- PbB4O7 in Pmn21: DFT-r2SCAN net magnetization 0.00 μB/atom
- monoclinic Rb₃PbLa₄Ta₅O₂₁ in Pm, no. 6: DFT-PBEsol net magnetization 0.00 μB/atom